Calculated properties

We ran HSEsol on GdAu3O6 in C2/c and found that its theoretical band gap including spin-orbit coupling is 2.99 eV, its crystallographic density D_x is 10.48 g/cm^3 and its E_hull (compound itself excluded from the hull) is -4 meV/atom.